1. aluminum oxide Al₂O₃ [R3̄c], corundum lattice, sheared along [1̄100] on the (0001) plane, remaining stresses kept at zero: DFT (r2SCAN) distance between the Al-O neighbours that the load stretches most (at 0% shear strain) 1.967 Å, distance between the Al-O neighbours that the load stretches most (at 1.4% shear strain) 1.982 Å, distance between the Al-O neighbours that the load stretches most (at 3.5% shear strain) 2.006 Å, distance between the Al-O neighbours that the load stretches most (at 7% shear strain) 2.054 Å, distance between the Al-O neighbours that the load stretches most (at 10.5% shear strain) 2.111 Å, distance between the Al-O neighbours that the load stretches most (at 14% shear strain) 2.181 Å